Calculated properties

Calculations on TiClI3 (P63mc) (at 3 GPa) with optB88-vdW yield a volume of 33.8 Å³/atom.
With HISS+SOC, we obtain for Cu2YAs2 (P-3m1) a density of states within about 0.2 eV of the Fermi level of 0.346 states/eV per atom.
Calculations on GaCuTeS (Cc) with PBEsol yield a mean electron effective mass of 0.08 m_e.
With HSE06, we obtain for AlInTe2 (C2/m) a formation energy of -0.42 eV/atom.
Calculations on Ga4InP5 (I-4m2) with r2SCAN+D4 yield a volume of 21.0 Å³/atom.
With HSE06+D3, we obtain for GeIBr2 (C2/m) a theoretical band gap of 3.25 eV.
With rVV10, we obtain for solid hydrogen peroxide (HO) (P41212) (+1.6% biaxial strain in the (110) plane) a theoretical smallest direct gap of 4.335 eV.
Calculations on AlIn3As4 (R3m) (uniaxially strained by +2.4% along [11-20]) with SOGGA (remark: without LO-TO splitting) yield a highest zone-center phonon frequency of 350 cm-1.
With LDA, we obtain for Al2CuAg (P63mc) (constrained to the IrCuAl2 lattice) a density of states within about 0.2 eV of the Fermi level of 0.220 states/eV per atom.
Calculations on Bi3Eu2 (Immm) with PET-OMat-S (machine-learned potential) yield a volume of 34.4 Å³/atom.
With PBEsol, we obtain for In2Al2PAsSb2 (Fmm2) (uniaxially strained by +2% along [100]) a volume of 27.9 Å³/atom.
With r2SCAN, we obtain for CdHg2Te3 (I-4m2) (remark: without LO-TO splitting) a highest zone-center phonon frequency of 142 cm-1.